r²SCAN+rVV10 run on Y-doped m-HfO₂ (P21/c), 6.25 cat% Y, with 1.56% compensating O vacancies, unstressed, disorder represented by a single Hf₃₀Y₂O₆₃ quasirandom cell (remark: not checked against measurements) finished: direction-averaged optical permittivity = 4.52
DFT-PBEsol run on polar Pca2₁ phase of ZrO₂ with 9.38 cat.% Co and compensating vacancies on 4.69% of O sites, unstressed, disorder represented by a single Zr₂₉Co₃O₆₁ quasirandom cell (remark: not checked against measurements; the gap is narrow, which makes responses unsure) finished: direction-averaged optical permittivity = 5.61
DFT-HSE06 run on ZrO₂ (polar orthorhombic, No. 29) doped with Gd and Ta on 6.25% and 6.25% of the cation sites respectively, unstressed, disorder represented by a single Zr₂₈Gd₂Ta₂O₆₄ quasirandom cell (remark: not checked against measurements) finished: direction-averaged optical permittivity = 4.68
DFT-r2SCAN run on P42/nmc tetragonal HfO₂:(Ta,N), Ta on 3.12% of cation sites, N on 1.56% of anion sites, unstressed, disorder represented by a single Hf₃₁TaO₆₃N quasirandom cell (remark: not checked against measurements; the tetragonal cell is distorted, and is tetragonal only on average; the cell is held, and may deform if free) finished: direction-averaged optical permittivity = 4.72
DFT-r2SCAN run on tetragonal HfO₂:Ca,Mo (P42/nmc, 6.25% Ca and 6.25% Mo relative to all cations), unstressed, disorder represented by a single Hf₂₈Ca₂Mo₂O₆₄ quasirandom cell (remark: not checked against measurements; the tetragonal cell is distorted, and is tetragonal only on average; the cell is held, and may deform if free) finished: direction-averaged optical permittivity = 4.79
DFT-r2SCAN run on tetragonal P42/nmc phase of Hf₀.₅Zr₀.₅O₂ with Y (6.25% of cation sites) and Ce (3.12% of cation sites), charge-balanced by vacancies on 1.56% of the O sublattice, unstressed, disorder represented by a single Zr₁₅Hf₁₄Y₂CeO₆₃ quasirandom cell (remark: not checked against measurements; the tetragonal cell is distorted, and is tetragonal only on average) finished: direction-averaged optical permittivity = 4.92
DFT-r2SCAN run on Hf₀.₅Zr₀.₅O₂ (polar orthorhombic, No. 29) doped with Ga and Nb on 12.5% and 12.5% of the cation sites respectively, unstressed, disorder represented by a single Hf₁₂Zr₁₂Ga₄Nb₄O₆₄ quasirandom cell (remark: not checked against measurements; the polar phase is strongly distorted) finished: direction-averaged optical permittivity = 4.92
DFT (LDA) run on Hf₀.₅Zr₀.₅O₂, tetragonal, S.G. P42/nmc, 6.25% of cation sites occupied by Ge, epitaxially strained to the (111) plane of the polar phase at 0% biaxial strain, in its own lowest-energy orientation, single Hf₁₅Zr₁₅Ge₂O₆₄ SQS (remark: not checked against measurements) finished: direction-averaged optical permittivity = 5.33